Simulation summary

We ran HSE06 on r2SCAN+rVV10 geometries on tetragonal (P42/nmc) ZrO2:Co with Co at a cation-site fraction of 9.38% and compensating V_O at an O-site fraction of 4.69% (stress-free, Zr29Co3O61 SQS supercell, one configuration) (remark: the same calculation in r2SCAN+rVV10 missed its lab check) and found that its energy relative to the polar orthorhombic Pca2_1 phase is -33.3 meV per formula unit.
When In+Nb co-substituted ZrO2 with the tetragonal P42/nmc structure (cation-site fractions: 12.5% In, 12.5% Nb) (stress-free, Zr24In4Nb4O64 SQS supercell, one configuration) is calculated with GGA-PBEsol (remark: the same calculation in r2SCAN+rVV10 missed its lab check), the energy relative to the polar orthorhombic Pca2_1 phase is 20.5 meV per formula unit.